Calculated properties

Ge2SiN4 (Pm, no. 6) by PBEsol -> average electron effective mass 0.33 m₀
ScInSi2O7 (C2, no. 5), biaxially strained by +1% in the (010) plane by PBE -> average electron effective mass 0.53 m₀
InF3 (indium fluoride) (R-3c, no. 167) by revTPSS -> average electron effective mass 0.49 m₀
ZrGeO4 (P4/nbm, no. 125) by PBEsol -> average electron effective mass 0.98 m₀
Hf3ZrO8 (hafnium zirconium oxide) (I-42m, no. 121) by PBE -> average electron effective mass 0.86 m₀
Ba3NiTa2O9 (barium nickel tantalum oxide) (P-3m1, no. 164) by PBEsol (remark: doubtful) -> average electron effective mass 1.22 m₀
HfTi3O8 (C222) by PBEsol -> average electron effective mass 0.66 m₀
Mg2CdZn3O6 (P3m1) by PBEsol -> average electron effective mass 0.21 m₀
Ba2ZrPbO6 (barium zirconium lead oxide) (P4/mmm, no. 123) by r2SCAN -> average electron effective mass 0.21 m₀
CaBi2SnO6 (calcium bismuth tin oxide) (R-3, no. 148), biaxially strained by +0.75% in the (0001) plane by AM05 -> average electron effective mass 0.59 m₀
NaAgGeO3 (Pmm2, no. 25) by vdW-DF -> average electron effective mass 0.33 m₀
Sc2InAlO6 (scandium indium aluminum oxide) (R3, no. 146), biaxially strained by +2% in the (0001) plane by PBEsol -> average electron effective mass 0.48 m₀
I2O5 (P2_1/c, no. 14), +3% biaxial strain in (010), no Poisson relaxation by PBEsol -> average electron effective mass 0.80 m₀
InGaAl4As6 (indium gallium aluminum arsenide) (C222, no. 21), biaxially strained by +1.2% in the (001) plane by PBEsol -> average electron effective mass 0.07 m₀
K3P (potassium phosphide) (P6_3/mmc, no. 194) by PBE (remark: doubtful: the gap is so narrow that the bands may be inverted) -> average electron effective mass 0.11 m₀
Ge3Si11 (Imm2, no. 44), pressurized to 3 GPa by PBE -> average electron effective mass 0.28 m₀